compound & space group & system & functional & remark & result \\
\hline
HfTi2V3N6 & C2/m & -2% uniaxial strain along [001] & GFN1-xTB (tight binding) & doubtful: it relaxed to a cell whose proportions differ from the given one's by over 8% & atomic volume 8.4 A^3/atom \\
NaLiSbNbS$_{6}$ & R3 & under uniaxial strain of +4.5% in the [0001] direction, other dimensions fixed & GGA-PBE & - & strain energy 3.509 meV per atom; uniaxial stress (tension positive) 1.020 GPa \\
ordered In$_{0.25}$Al$_{0.75}$P & R3m & - & WC & - & atomic volume 21.9 A^3/atom \\
WGeSi & Cmcm & (010) biaxial strain, ε = -1% & RPBE & doubtful & DOS near E$_{F}$ (about ±0.2 eV) 0.178 states/eV per atom \\
Ga$_{6}$N$_{5}$P & Cm & +4.5% biaxial (001) strain at constant perpendicular cell length & GGA-PBEsol & - & nearest-neighbor distance averaged over all atoms 2.028 Å; shortest bond length from N to its first coordination sphere 1.987 Å; longest N–X distance (X = first-shell neighbor) 2.100 Å \\
ordered In$_{0.25}$Al$_{0.75}$P$_{0.5}$As$_{0.5}$ & Pmm2 & at 0.5 GPa & GLLB-SC & - & theoretical E$_{g}$ 2.09 eV \\
scandium indium oxide ScInO$_{3}$ & R32 & (0001) biaxial strain, ε = -1% & revPBE & doubtful & m$_{h}$* (harmonic average over directions) 1.397 m_e \\
SbVSe2Te2 & P2/m & - & GGA-PBEsol & - & magnetization M 0.00 μ_B/atom \\